At the rev-vdW-DF2 level, the band of the antisymmetric C-H stretch of CH2 bonded to two C (one mode per cell) at the reacting site after the step N-H* + Ru(EtCp)(dmpd) → N-Ru(EtCp)* + Hdmpd (dmpd = 2,4-dimethylpentadienyl) on β-Si3N4(0001) with 6.0 NH2 and 6.0 NH per nm² (1.5 nm² cell) (remark: the product may have lower forms) shows an avg. bond length (stretching bonds) of 1.106 Å.
According to r²SCAN+rVV10, the band of the symmetric Si-C stretch of CH3 bonded to Si (one mode per cell) at the reacting site after the step SiMe3(NMe2) → SiMe3* + NMe2* on Rh(111) (clean) (cell area 1.0 nm²) (remark: the product may have lower forms) has an avg. bond length (stretching bonds) of 1.892 Å and a longitudinal interatomic force constant (Cartesian IFC) of the bond of 12.7 eV/Å².
According to rev-vdW-DF2, the band of the Ru-C stretch of CH3 bonded to Ru (one mode per cell) at the reacting site after the step InMe3 → InMe2* + Me* on ruthenium(0001) carrying a quarter monolayer of oxygen in hcp hollows, (2×2) (cell area 1.0 nm²) (remark: the product may have lower forms) has an avg. bond length (stretching bonds) of 2.160 Å.
At the r²SCAN+rVV10 level, the band of the O-H stretch of OH bonded to Sn (one mode per cell) at the reacting site after the step Sn-O-H* + HfCl4 → Sn-O-HfCl3* + HCl (earlier: SnCl4 binds at O-H and loses Cl as HCl, then H2O replaces the grafted group's Cl with OH, releasing HCl (three times)) on α-cristobalite SiO2(101) with 4.9 single silanols per nm² (1.6 nm² cell) (remark: the product may have lower forms) shows an avg. bond length (stretching bonds) of 0.963 Å and a longitudinal interatomic force constant (Cartesian IFC) of the bond of 49.9 eV/Å².
At the r²SCAN+rVV10 level, the band of the C-H stretch of CH3 bonded to N (the higher in wavenumber of 2 such; one mode per cell) at the reacting site after the step SiMe3(NMe2) → SiMe3* + NMe2* on Mo(110) with 0.5 ML O in threefold hollows, (2×1) (cell area 1.1 nm²) (remark: the product may have lower forms) shows an avg. bond length (stretching bonds) of 1.098 Å and a longitudinal interatomic force constant (Cartesian IFC) of the bond of 28.6 eV/Å².
At the DFT (PBEsol) level, the band of the antisymmetric Si-Cl stretch of Cl bonded to Hf and Si (mixed with the antisymmetric Hf-O stretch of O bonded to three Hf and Si; antisymmetric Hf-O stretch of OH bonded to two Hf; one mode per cell) at the reacting site after the step O-H* + SiCl4 → O-SiCl3* + HCl on hydroxylated m-HfO2(-111) with 2.3 terminal and 2.3 bridging OH groups per nm² (cell area 1.3 nm²) (remark: the product may have lower forms) shows an avg. bond length (stretching bonds) of 2.178 Å.
At the DFT (PBEsol) level, the band of the Mo-Cl stretch of Cl bonded to Mo (mixed with the In-O stretch of OH bonded to Ga and In; one mode per cell) at the reacting site before the step O-H* + O-MoO2Cl* → (O)2MoO2* + HCl (earlier: MoO2Cl2 binds at O-H and loses Cl as HCl) on amorphous InGaZnO4 with 6.9 OH per nm² (1.2 nm² cell) (remark: one small patch, and a learned potential made the glass) shows an avg. bond length (stretching bonds) of 2.316 Å.
According to rev-vdW-DF2, the band of the antisymmetric N-C stretch of CH2 bonded to C and N (mixed with the rock of CH3 bonded to C; rock of CH2 bonded to C and N; 6 modes per cell) at the reacting site after the step Si-H* + Hf(NEt2)4 → Si-Hf(NEt2)3* + HNEt2 on 2×1-reconstructed (100) face of silicon with one hydrogen atom chemisorbed on every dimer atom (cell area 1.2 nm²) (remark: the product may have lower forms) has an avg. bond length (stretching bonds) of 1.459 Å.